Computed values

- CoCp2 adsorbed on fluorinated β-Ga2O3(010), with 2.9 terminal F and 8.7 bridging F per nm², molecular adsorption, coverage 0.73 nm⁻²: r²SCAN+rVV10 (remark: the surface is metastable, as it has a lower form; a bond of the surface opens) slab deformation energy 1.69 eV, adsorbate distortion energy 0.46 eV, interaction energy of adsorbate and substrate frozen in their adsorbed geometries -4.14 eV, nonlocal correlation contribution to the adsorption energy (dispersion) -0.48 eV
- AlMe2(OiPr) adsorbed on θ-TaN(0001), with a full layer of NH in the places of the next N, coverage 1.12 per nm², intact: r²SCAN+rVV10 (remark: an idealized termination) slab deformation energy 0.90 eV, adsorbate distortion energy 1.02 eV, interaction energy of adsorbate and substrate frozen in their adsorbed geometries -3.17 eV, nonlocal correlation contribution to the adsorption energy (dispersion) -0.62 eV